Simulation summary

Task: estimate the LC-ωPBE-D3(BJ)/SMD//B3LYP-D4 with no outer waters result for the aqueous conversion of [Cd(H2O)7]²⁺ (capped trigonal prismatic, singlet) to [Cd(H2O)5]²⁺ (trigonal bipyramidal, singlet) (water in the balanced reaction taken as liquid) (remark: not checked against measurements).
Answer: standard Gibbs energy difference (products − reactants) at 25 °C -0.6 kJ mol⁻¹

Task: estimate the DFT (r2SCAN) result for vacancy-assisted Ru migration in tantalum nitride Ta2N [P-31m] (occupying the Ta lattice site, associated with a missing Ta atom) (remark: not checked against measurements).
Answer: solute–vacancy binding energy (positive = attractive) 0.61 eV

Task: estimate the r2SCAN on HSE06 geometries result for Cr incorporated on the Hf sublattice (Cr(Hf)) in monoclinic HfO2 (charge 0, spin 1, about C1 symmetry, nucleus: Cr with 6 O at 1.80 to 2.28 Å, part of the defect and with the most spin) (remark: transition-metal guests' couplings missed their lab check; the orbital term is left out, and may be large; in a test radical the isotropic part was over 25% off the all-electron value).
Answer: chromium-53 anisotropic hyperfine coupling T (A∥ = a_iso + 2T) -11.6 MHz

Task: estimate the ωB97M-V/SMD//B3LYP-D4 result for the second transition state in the aqueous oxidation of the Si-Si bond of Si(SiH3)2(OH)-SiH3 (a cluster model of silicon) by HO2⁻ (1 further explicit water, etchant at 1 mol/L, multistep oxidation; at this point: Si-O forms, Si-Si breaks, O-O breaks and H transfer) (remark: the vibrations don't confirm a saddle).
Answer: Si–Si(leaving group) Wiberg bond index 0.72, IAO partial charge of the central Si 0.78 e and IAO charge on the leaving Si 0.24 e

Q: What does r2SCAN+rVV10 give for the reaction Ta(NtBu)(NMe2)3 → Ta(NtBu)(NMe2)2* + NMe2* (Ta(NtBu)(NMe2)3 = (tert-butylimido)tris(dimethylamido)tantalum) at a full inhibitor layer of (dimethylamino)trimethylsilane (bound by SiMe3(NMe2) → SiC5H14N* + ½ H2; 1.9 per nm²), less one molecule per cell, on clean Ru(0001) (1.57 nm² surface unit cell) (remark: not checked against measurements; an unconfirmed saddle)?
A: The E_TS relative to the separated reactants is -2.20 eV, the activation energy E_a referenced to the adsorbed state is 0.20 eV and the increase in TS energy caused by the inhibitor, relative to the uninhibited surface, each at its best site is 1.44 eV.

Task: estimate the HSE06-D3(BJ)//r2SCAN+rVV10 result for a neutral Zn atom on Ga's site in clean GaAs(111)B-2×2 (1.66 nm² cell) (remark: r2SCAN+rVV10 missed its lab check; may include the trapping of the dopant's carrier).
Answer: E_seg (layer 6 → layer 2), negative if favorable -0.09 eV and energy change on moving the atom from the sixth to the fourth layer -0.02 eV

Q: What does r2SCAN + T-matrix and Boltzmann transport give for O at an interstitial site (O(i)) in zinc-blende GaAs [F-43m] (q = -2, defect density 1×10²⁰ cm⁻³, without phonon-carrier scattering) (remark: this method missed its lab check on dopants that give free carriers; the defect's scattering is probably a little low)?
A: The κ_lat(200 K) is 31.1 W/m·K, the κ_lat(400 K) is 18.2 W/m·K and the κ_lat(600 K) is 13.1 W/m·K.

Q: What does rev-vdW-DF2 + harmonic transition-state theory give for C out-diffusion at Al-terminated RuAl(100) (absorbed C (up to 2.15 Å deep) to adsorbed, each in its lowest-energy site, 1.4 atoms/nm²) (remark: not checked against measurements)?
A: The log10 k (k in s⁻¹) at 200 °C is 2.2, the log10 k (k in s⁻¹) at 300 °C is 4.1 and the log10 k (k in s⁻¹) at 400 °C is 5.5.

Task: estimate the B2GP-PLYP-D3(BJ)//ωB97X-D3(BJ) result for gaseous Mo(allyl)(CO) (name: (allyl)(carbonyl)molybdenum) (remark: not checked against measurements; a ground state's spin is unsure; spin-contaminated).
Answer: VIE 6.83 eV, ionization energy (adiabatic) 6.66 eV, EA_v 0.84 eV, adiabatic electron affinity EA_ad 0.91 eV and E(neutral) − E(anion) at the anion's equilibrium geometry 0.89 eV

Task: estimate the DFT (r2SCAN) result for a pristine Si–O bond near the a-SiO2/a-InGaZnO4 interface (structural model 2) (2.1 Å into the amorphous SiO2 from interface 1, total charge 0, reaction: Si-O + NH3 → Si-NH2 + H-O) (remark: one path at one site in one model; may include a change elsewhere in the stack; not checked against measurements).
Answer: energy barrier from the initial state to the transition state 1.91 eV, reverse barrier 1.26 eV and reaction energy 0.65 eV

Q: What does optB88-vdW//rev-vdW-DF2 give for P2* on mixed Ru/Si-terminated RuSi(110) (CsCl structure) (remark: the same calculation in rev-vdW-DF2 missed its lab check)?
A: The formation energy ΔE_f with respect to gaseous PH3 and H2 is -1.50 eV.

Q: What does hybrid DFT (HSE06) give for wurtzite AlN with 4.17% of the anions replaced by As (σ = 0, Al48N46As2 supercell)?
A: The longitudinal sound velocity v_33^D is 10.86 km/s.

Q: What does DFT-PBEsol give for wurtzite GaN with 8.33% Mg and 8.33% Zr on the cation sublattice ((0001) film, -2% biaxial strain, one Ga40Mg4Zr4N48 SQS) (remark: the same calculation in r2SCAN+rVV10 missed its lab check)?
A: The electronic dielectric constant in the basal plane is 5.98 and the ion-clamped dielectric constant parallel to c is 6.31.

Task: estimate the r2SCAN ΔSCF result for Ru on Zr's site in monoclinic ZrO2 [P21/c] (charge -2, atom: O with 3 Zr at 2.12 to 2.24 Å and 1 Ru at 2.34 Å, 2.3 Å from the defect) (remark: such values missed their lab check).
Answer: O 1s BE shift referenced to the same crystallographic site in the pristine host -0.81 eV, O 1s core-level binding energy shift relative to the average over O sites in the perfect crystal -0.59 eV, initial-state O 1s binding-energy shift with respect to the corresponding site in the pristine crystal -0.60 eV and core-hole screening component of the oxygen 1s XPS chemical shift vs. the same crystallographic site in the defect-free crystal -0.21 eV

Q: What does harmonic transition-state theory on optB88-vdW//rev-vdW-DF2 give for CH3CH2CH* → CH3CH2C* + H* on the Mo/N-terminated β-Mo2N(001) surface (remark: the same calculation in rev-vdW-DF2 missed its lab check on barriers)?
A: The log10 k_f(200 °C) in s⁻¹ is 13.0, the log10 k_f(300 °C) in s⁻¹ is 13.0, the log10 k_f(400 °C) in s⁻¹ is 13.0 and the log10 of the reverse rate constant in s⁻¹ at 300 °C, per site at unit coverages is 7.3.

Q: What does r2SCAN on HSE06 geometries give for the H-vacancy pair (H(i)–V(N)) in beta-Si3N4 (charge +1, spin 1/2, on the N site with 3 Si at a mean 1.73 Å, about Cs symmetry, nucleus: N with 3 Si at 1.70 to 1.73 Å, 4.67 Å from the atom with the most spin) (remark: this charge is never the stable one; in a test radical the isotropic part was over 25% off the all-electron value)?
A: The isotropic ¹⁴N hfcc is 12.4 MHz and the ¹⁴N anisotropic hyperfine constant b (A∥ = a + 2b) is 1.92 MHz.

Task: estimate the rev-vdW-DF2 result for dissociation of adsorbed CH3CCH into CH2CCH* and H* on Si-terminated TaSi2(10-12) (remark: this method missed its lab check).
Answer: barrier height from the adsorbed reactant to the transition state 0.65 eV and transition-state energy referenced to the vapor-phase reactant -1.86 eV

Q: What does r2SCAN+rVV10 give for Ga- and Ta-codoped o-HfO2 (Pca2₁), Ga at 12.5% and Ta at 12.5% of the cation sublattice (σ = 0, Hf24Ga4Ta4O64 SQS (one configuration), homogeneous P reversal through Pbcm, O anions traversing the metal planes)?
A: The cell volume per cation at the saddle point is 31.63 Å^3 and the calculated band gap E_g (at the transition state) is 4.01 eV.

Q: What does DFT (r2SCAN) give for an oxygen divacancy (V(O)–V(O)) in indium gallium zinc oxide InGaZnO4 [P2/m] (Ga and Zn ordered in rows, charge +2, on the O site with 1 Zn at 1.98 Å and 3 In at 2.15 to 2.17 Å, atom: O with 2 Ga at 1.89 to 1.93 Å and 2 Zn at 2.04 to 2.09 Å, 4.3 Å from the defect) (remark: the vacancy's electrons may be shared out unevenly)?
A: The ground-state partial charge on oxygen from Bader analysis is -1.30 e and the shift in the QTAIM atomic charge of O from its value in the defect-free crystal is 0.00 e.

Q: What does RPBE//rev-vdW-DF2 give for adsorbed B2 on Al/Ir-terminated IrAl(110) (remark: the same calculation in rev-vdW-DF2 missed its lab check)?
A: The formation energy ΔE_f with respect to gaseous BH3 and H2 is -0.62 eV.

Task: estimate the ωB97M-V/C-PCM//B3LYP-D4 result for the reaction in water in which H2O2, acting with the H3O⁺ cation, oxidizes the Ga–As bond of Ga(OH)2(H2O)-AsH2 (a molecular model of GaAs) (extra explicit H2O: 3, etchant: 1 M and preassociated, oxidation: multistep) (remark: this method missed its lab check; the change with temperature is unreliable; B3LYP-D4 and ωB97M-V disagree, so the saddle may be misplaced; probably too high, as this functional overestimates saddles with a long O-O bond; the metal has fewer neighbors than in many solids, so may react far more easily than its film; the metal may hold too few waters; ωB97M-V's barriers on metals are below measured ones).
Answer: lg(k/s⁻¹) per bond from Eyring theory at 80 °C and c(preassociated etchant) = 1 mol/L -6.9

Q: What does ωB97M(2)//PBE0-D3(BJ) give for the gas-phase reaction ZrCl3(NMe2) → ZrHCl3 + MeN=CH2 (remark: not checked against measurements; the saddle lies below the separated products)?
A: The one-step enthalpic barrier at 298 K is 188.5 kJ mol⁻¹.

Task: estimate the LAK on r2SCAN geometries result for an O atom (bonded to 4 Ga; to 3 Ga without the defect; 2.87 Å from the defect) at an O vacancy (charge +2; the missing O was bonded to 3 Ga; nearest metals Ga at 2.4 Å, Ga at 2.5 Å, Ga at 2.6 Å, Ga at 3.5 Å and Ga at 3.5 Å) in amorphous Ga2O3 (remark: such values missed their lab check; a learned potential made the glass; includes a lasting rearrangement of the glass).
Answer: oxygen-17 quadrupolar coupling C_Q 2.67 MHz

Q: What does DD-PBE0 on HSE06 geometries give for Ge incorporated on the Hf sublattice (Ge(Hf)) in HfSiO4 [I4_1/amd] (charge -1, spin 1/2, about C2v symmetry, nucleus: O with 1 Si at 1.62 Å, 1 Ge at 2.10 Å and 1 Hf at 2.12 Å, 2.1 Å from the atom with the most spin, mean of 2 alike) (remark: this charge is never the stable one)?
A: The isotropic part of the ¹⁷O hyperfine tensor is -14.7 MHz, the ¹⁷O axial hyperfine parameter b with A∥ = a + 2b is -6.68 MHz, the nuclear quadrupole coupling constant of ¹⁷O is 3.46 MHz and the N↑ − N↓ in the atom's Voronoi cell is 0.038 electrons.

Q: What does PBEsol ΔSCF on r2SCAN+rVV10 geometries give for a surface C atom (bonded to 3 H, and to C of the adsorbate; 0.3 Å below the adsorbate-free surface's top heavy atom) beside reacted acetic acid (turned into C3H7O2 (with CH3 from the slab, on Si)) on amorphous SiO2 with 2.1 OSiMe3 and 2.1 OH per nm² (coverage 0.69 per nm²) (remark: its lab check passed, but had no case like this; one small patch, and a learned potential made the glass; the surface is metastable, as it has a lower form; other products may be lower)?
A: The carbon 1s ionisation energy referred to the adsorbate-free surface's vacuum level after calibration against a single measured line is 289.51 eV.

Q: What does DFT (r2SCAN) give for the H-O pair (H(i)–O(S)) in molybdenite (MoS2) [P6_3/mmc] (polytype 2H, measured unit-cell dimensions, charge q = +1) (remark: such values missed their lab check, which had only other elements)?
A: The mean initial-state Mo 3d binding energy shift of 3 atoms at 2.5 Å from the defect centre, relative to the pristine crystal is 0.67 eV, the mean initial-state S 2p binding energy shift of 6 atoms at 3.1 Å from the defect centre, relative to the pristine crystal is 0.38 eV, the ΔE_B(S 2p) w.r.t. perfect bulk (initial-state approx., 1 atom, 3.2 Å from defect center) is 0.42 eV, the mean initial-state S 2p binding energy shift of 3 atoms at 3.5 Å from the defect centre, relative to the pristine crystal is 0.21 eV, the ΔE_B(Mo 3d) w.r.t. perfect bulk (initial-state approx., 1 atom, 4.0 Å from defect center) is 0.35 eV and the mean initial-state S 2p binding energy shift of 5 atoms at 4.5 Å from the defect centre, relative to the pristine crystal is 0.43 eV.

Task: estimate the DFT (r2SCAN) result for a Zn atom (bonded to 4 O; 2.88 Å from the defect) at interstitial H (charge -1; as a hydroxyl; nearest metals Zn at 2.5 Å, Zn at 2.5 Å, Zn at 2.6 Å, Ga at 2.7 Å and In at 2.8 Å) in amorphous In-Ga-Zn oxide (In:Ga:Zn = 1:1:2) (remark: not checked against measurements; a learned potential made the glass; metals trap two of the electrons, and in HSE06 such forms are almost never as stable as charge +1; includes a lasting rearrangement of the glass; without the cell's charged background, about 0.2 eV higher per unit of positive charge; with the core hole its sign may differ).
Answer: initial-state ΔBE(Zn 1s) vs. the Zn mean in the defect-free film 0.18 eV and initial-state contribution to the Zn 1s binding energy shift, referenced to the same atom with no defect present -0.11 eV

Q: What does HSE06 (partly with r2SCAN force constants) + T-matrix and Boltzmann transport give for Al on a lattice site (Al(C)) in diamond (C) (defect conc. 1E20/cm3, q = +1, 2 unpaired e⁻, excl. free-carrier scattering) (remark: the same calculation in r2SCAN missed its lab check on dopants that give free carriers; leaves out scattering by the defect's spin or reorientation; rough, as its spin state depends on the k-points)?
A: The average rate of phonon scattering by defects at 4 THz from bond-stiffness changes alone is 0.51 ns⁻¹, the average rate of phonon scattering by defects at 6 THz from bond-stiffness changes alone is 2.8 ns⁻¹, the average rate of phonon scattering by defects at 8 THz from bond-stiffness changes alone is 10 ns⁻¹, the average rate of phonon scattering by defects at 12 THz from bond-stiffness changes alone is 120 ns⁻¹, the average rate of phonon scattering by defects at 16 THz from bond-stiffness changes alone is 210 ns⁻¹ and the average rate of phonon scattering by defects at 24 THz from bond-stiffness changes alone is 110 ns⁻¹.

Q: What does rev-vdW-DF2//r2SCAN+rVV10 give for the reaction NH2(surface) + HF(g) → F(surface) + NH3(g) on AlN(0001) having three Al–NH2 and one Al–NH3 per four top-layer Al atoms, with 6.0 Al–NH2 per nm² then converted to Al–F (surface unit cell of 1.00 nm²) (remark: not checked against measurements; the polar slab has an unscreened field)?
A: The average ΔE of reaction over the coverage range from zero to the present coverage is -1.48 eV and the average ΔE of reaction over the coverage range from 3.0 per nm² to the present coverage is -1.39 eV.

Task: estimate the DFT (r2SCAN) result for amorphous indium zinc oxide (In:Zn = 2:1 in atomic ratio) with interstitial chlorine (charge -1, as a chloride ion, with Cl bonded to Zn at 2.35 Å, In at 2.48 Å) (remark: a learned potential made the glass).
Answer: highest harmonic frequency from a partial Hessian of the defect atoms only 261 cm^-1 and QTAIM charge of that Cl atom -0.65 e

Task: estimate the RPBE on rescaled r2SCAN geometries result for off-center N_Ni paired with off-center O_Ni in Ni-Al compound NiAl [Pm-3m] (CsCl-type, supercell with 108 lattice sites) (remark: not checked against measurements; may include binding to the vacancies beside the guests; the two sharing one site, which wasn't tried, may be lower; the interaction reaches far, so further shells and periodic images may matter).
Answer: binding energy of the lowest-energy configuration found (positive = attractive) 1.236 eV

Task: estimate the DFT-PBEsol result for rock-salt ZnO [Fm-3m] (remark: this method missed its lab check; the relaxation didn't fully converge).
Answer: calculated band gap E_g 0.86 eV
In the lab, ZnO (wurtzite, P63mc) shows a band gap of 3.2 eV.